Simulation summary

* ordered Mg0.5Cd0.5WO3 (Pmn21), -3.6% biaxial strain in the (010) plane: DFT (PBEsol) (remark: doubtful: the average over energy may be far from the value at the Fermi level itself, and can even change the other way) DOS within ~0.4 eV of EF 0.359 states/eV per atom
* Co2SrO3 (Cmmm), no spin: DFT (PBE) (remark: doubtful) DOS within ~0.4 eV of EF 0.977 states/eV per atom
* Cd2Os2O7 (Fd-3m), -3% uniaxial strain along [111], other dimensions held: DFT (PBEsol) DOS within ~0.4 eV of EF 0.556 states/eV per atom, total energy per atom referenced to zero strain 11.71 meV per atom, uniaxial stress (+ tensile, − compressive) -10.04 GPa
* TaMoS3Se (P-6m2): LDA (VWN) (remark: doubtful: the average over energy may be far from the value at the Fermi level itself, and can even change the other way) DOS within ~0.4 eV of EF 0.344 states/eV per atom